O interstitial in low-density amorphous InGaZnO4 (5.53 g/cm³), peroxide configuration when the defect charge is 0, one O coordinated to In at 2.29 and 2.29 Å, the other to In at 2.12, 2.22 and 2.31 Å by HSE06 hybrid DFT (remark: a learned potential made the glass; not checked against measurements, and a related check on crystals missed; the RPA puts such levels lower in energy; one site in one model) => transition level below conduction band (0/-2) 1.22 eV